gaseous SCl2, name: sulfur dichloride
functional: binary-encounter-Bethe (BEB) theory on G0W0 levels//ωB97X-D3(BJ)
remark: not checked against measurements
electron kinetic energy at the ionisation cross-section peak (E<sub>peak</sub>): 67 eV

gaseous InHBr, name: bromohydridoindium
functional: binary-encounter-Bethe (BEB) theory on G0W0 levels//ωB97X-D3(BJ)
remark: not checked against measurements
electron kinetic energy at the ionisation cross-section peak (E<sub>peak</sub>): 62 eV

gaseous GeCp(OH), name: (cyclopentadienyl)(hydroxo)germanium
functional: binary-encounter-Bethe (BEB) theory on G0W0 levels//ωB97X-D3(BJ)
remark: not checked against measurements
electron kinetic energy at the ionisation cross-section peak (E<sub>peak</sub>): 70 eV

gaseous GaBr3(py), name: tribromo(pyridine)gallium
functional: binary-encounter-Bethe (BEB) theory on G0W0 levels//ωB97X-D3(BJ)
remark: not checked against measurements
electron kinetic energy at the ionisation cross-section peak (E<sub>peak</sub>): 68 eV

gaseous butyrolactone, name: γ-butyrolactone
functional: binary-encounter-Bethe (BEB) theory on G0W0 levels//ωB97X-D3(BJ)
remark: not checked against measurements
electron kinetic energy at the ionisation cross-section peak (E<sub>peak</sub>): 85 eV

gaseous PF5, name: phosphorus pentafluoride
functional: binary-encounter-Bethe (BEB) theory on G0W0 levels//ωB97X-D3(BJ)
remark: not checked against measurements
electron kinetic energy at the ionisation cross-section peak (E<sub>peak</sub>): 122 eV

gaseous InMe(vinyl), name: methyl(vinyl)indium
functional: binary-encounter-Bethe (BEB) theory on G0W0 levels//ωB97X-D3(BJ)
remark: not checked against measurements
electron kinetic energy at the ionisation cross-section peak (E<sub>peak</sub>): 70 eV

gaseous BMe(OH)2, name: dihydroxy(methyl)borane
functional: binary-encounter-Bethe (BEB) theory on G0W0 levels//ωB97X-D3(BJ)
remark: not checked against measurements
electron kinetic energy at the ionisation cross-section peak (E<sub>peak</sub>): 85 eV